[r2SCAN+rVV10] cubic cesium lead bromide: Pb s character of the valence band edge = 30 %
[r²SCAN] Na3PbF6 (P21/c): Pb s character of the valence band edge = 40 %